Simulation summary

1. hexagonal AlN (P63mc) with Pb substituting for 2.78% of the Al atoms (1.3×10²¹ cm⁻³), neutral dopants in a periodic supercell, undoped r2SCAN lattice parameters, without SOC: HSE06 on r2SCAN geometries (remark: not checked against measurements) calculated mean energy of the majority-spin impurity band in the gap (above the valence band edge) 2.92 eV, calculated bottom of the majority-spin impurity band in the gap (above the valence band edge) 2.74 eV, calculated top of the majority-spin impurity band in the gap (above the valence band edge) 2.99 eV, filling of the majority-spin impurity band in the gap 100 %, share on Pb of the majority-spin impurity band in the gap 36 %, share on Pb's neighbors of the majority-spin impurity band in the gap 52 %
2. crystalline silicon (Fd-3m) with 3.9×10²⁰ cm⁻³ of cadmium impurities occupying 0.781% of the lattice sites, neutral dopants in a periodic supercell, undoped r2SCAN lattice parameters, without SOC: DFT (r2SCAN) (remark: not checked against measurements; its carriers are neither clearly free nor bound; the valence band edge is ill-defined) calculated mean energy of the majority-spin impurity band in the gap (above the valence band edge) 0.10 eV, calculated bottom of the majority-spin impurity band in the gap (above the valence band edge) 0.04 eV, calculated top of the majority-spin impurity band in the gap (above the valence band edge) 0.24 eV, filling of the majority-spin impurity band in the gap 89 %, share on Cd of the majority-spin impurity band in the gap 13 %, share on Cd's neighbors of the majority-spin impurity band in the gap 23 %